Calculated properties

Task: estimate the rev-vdW-DF2//r²SCAN+rVV10 result for a neutral Se atom on Ge's site in Cl-covered Ge(001)-2×1 (1.28 nm² cell) (remark: r2SCAN+rVV10 missed its lab check; includes a rearrangement of the surface; other bonds change too).
Answer: segregation energy from layer 9 to the surface layer, negative if favorable -0.97 eV